Simulation summary

r2SCAN+rVV10 run on hexafluorobutadiene adsorbed on Ru(0001), with a full layer of H in fcc hollows, adsorbed without dissociation, 0.99/nm² (remark: at best metastable, as a reacted form is lower in r2SCAN+rVV10) finished: d_min(C_ads···Ru_surf), nonbonded = 3.62 Å
r²SCAN run on monoclinic hafnium dioxide, nearest-neighbor La_Hf–V_O pair, 3-fold Hf-coordinated O site, mean distance 2.08 Å, total magnetic moment 0 μB for q = -1 and 1 μB for q = -2 (remark: one charge would lose its carrier to a band; such values missed their lab check) finished: ΔE_rel at q = -1, initial geometry q = -2 = 0.75 eV, SHR in charge state -1, from the geometry of charge state -2 = 19, effective phonon energy ħΩ in charge state -1, along the -1/-2 configuration coordinate = 31 meV, effective phonon energy ħΩ in charge state -2, along the -1/-2 configuration coordinate = 29 meV
BEEF-vdW on rev-vdW-DF2 geometries run on bare α-Al2O3(0001), ordered monolayer of the carboxylic acid C12H24O2 (R-COOH → RCOO* + H*, R = undecyl, H* on a surface anion), 2.56 molecules per nm², 1 per cell (remark: not checked against measurements) finished: energy change per molecule on reaction of the gas with the uncoated surface (negative if energy is released) = -2.67 eV
transition-state theory on rev-vdW-DF2//r2SCAN+rVV10 run on hydroxylated α-cristobalite SiO2(101) (single silanols, 4.9 OH/nm²), reaction O-SiH2(NEt2)* + NH2 → O-SiH(NEt2)* + NH3 (hydrogen abstraction by a radical; following O-H* + SiH2(NEt2)2 → O-SiH2(NEt2)* + HNEt2; the grafted Si is bonded to one O of the surface), simulation cell of area 1.63 nm² (remark: not checked against measurements; depends by tenths of an eV on whether the radical is hydrogen-bonded; depends on whether the radical takes a hydrogen bond) finished: common logarithm of the reaction rate in s⁻¹ per open site under 1 Torr of reactant gas at 400 °C = 5.0
HSE06-D3(BJ)//r2SCAN+rVV10 run on amorphous InGaZnO4 with 6.9 OH per nm², reaction O-H* + Ru(EtCp)2 → O-Ru(EtCp)* + EtCpH (Ru(EtCp)2 = bis(ethylcyclopentadienyl)ruthenium) at a full inhibitor layer of butanethiol (bound by BuSH + OH* → C4H9S* + H2O; 5.2 per nm²), less one molecule per cell,, 1.16 nm² cell (remark: not checked against measurements; a spectator ligand has slipped on or left its metal; one patch of a glass that a learned potential made; the reference layer relaxed to a lower form; the slab has a lower form) finished: adsorbed-product state energy with respect to the isolated reactants = 3.67 eV
HSE06 run on Al2O3 on 4H-SiC(0001), C atom (bonded to 4 Si at 1.88 to 1.90 Å; 1.5 Å into the 4H-SiC from the interface at the Si face (0001) of 4H-SiC) in a stack (remark: one small model of the interface) finished: IAO partial charge on C in the ground state = -1.10 e
HSE06 run on N-for-O substitution in amorphous In-Ga oxide with 3 In to every 1 Ga, at an O site with original Ga–O bonds of 1.89 and 1.98 Å and In–O bonds of 2.15 and 2.45 Å, EF at the CBM, referenced to ½N2 and ½O2 (remark: a learned potential made the glass; not checked against measurements, and a related check on crystals missed; a single hole may be bound too weakly; one site in one model) finished: defect formation energy, q = 0 = 4.77 eV
ωB97X-D3(BJ) run on gaseous As(iPr)Cl2, name: dichloro(isopropyl)arsine finished: Hirshfeld charge on As = 0.30 e, Hirshfeld partial charge of the i-Pr group = -0.01 e, per-atom Cl Hirshfeld charge = -0.14 e
ωB97X-D3(BJ) run on gaseous In(OiPr), name: isopropoxoindium finished: In–O separation = 2.019 Å
harmonic transition-state theory on RPBE//rev-vdW-DF2 run on HCOOH* dissociation to CHOH* + O* on Br/Mo(110) with 5.3 Br atoms/nm², A = 1.12 nm² (remark: the layer rearranges into a higher form than its reference, and a lower one may exist; an adsorbed state may be short-lived; the barrier may be too high, as the path starts above the reactants' lowest state) finished: log10 of the reverse rate constant in s⁻¹ at 300 °C, per site at unit coverages = 1.9
r2SCAN+rVV10 run on H-covered diamond(111), reaction H(g) + H* → H2(g) (abstraction by a radical) at a surface C atom, surface supercell of 0.88 nm² finished: d(H–H) at the TS (bond formed) = 0.96 Å, TS bond length of the C–H bond that is cleaved = 1.35 Å, lower bound on ν‡ (imaginary mode, absolute value) = 972 cm-1
r2SCAN+rVV10 with HSE06 band edges run on wurtzite CdSe (P63mc), Cl on Se's site (remark: this method missed its lab check) finished: highest stable charge state = 1 e, minimum stable charge q_min = 0.00 e
ωB97M-V/SMD//B3LYP-D4 run on first intermediate (IM1) in the aqueous reaction of the HF2⁻ ion with Si(NH2)3-NHSiF3 (silicon nitride cluster model, Si-N cleavage), 3 further explicit waters, etchant at 1 mol/L, associative path; at this point: adduct finished: Wiberg bond index of the Si–N bond to the leaving group = 0.67, IAO partial charge of the central Si = 1.77 e, leaving-nitrogen IAO charge = -1.22 e, Wiberg index of the Si–F bond just formed = 0.45
HSE06 run on diamond cubic elemental silicon (#227), nearest-neighbor Ge_Si–Cr_i pair, charge +1, spin 5/2, about C2v symmetry, nucleus: Ge with 4 Si at 2.39 to 2.47 Å and 1 Cr at 2.78 Å, part of the defect, 2.78 Å from the atom with the most spin finished: net spin within the atom's Voronoi cell = 0.046 electrons, spin-up minus spin-down p occupation in the atom's PAW sphere = 0.010 electrons, atomic d spin population ρd (PAW sphere) = 0.004 electrons
scalar-relativistic LDA run on pair of neutral Be and Au atoms in vacuum, most stable electronic state found, E = 0 for the dissociated atoms (remark: not checked against measurements) finished: interatomic potential at 1.6 Å = -1.164 eV, interatomic potential at 1.8 Å = -2.778 eV
r²SCAN run on P6_3mc ZnO with a substitutional Al_Zn concentration of 5.9×10²⁰ cm⁻³ (1.39% of Zn sites), periodic neutral impurities, r2SCAN lattice of the undoped host, spin-orbit coupling neglected (remark: not checked against measurements) finished: Fermi-surface band velocity as a fraction of the undoped band's, corrected for folding by the dopant superlattice = 1, spectral weight retained by the unfolded band at EF = 99 %, contribution of aluminum orbitals to the band on the Fermi surface (FS) = 0.3 %, host band weight on the substitution site before doping (at the Fermi surface) = 0.6 %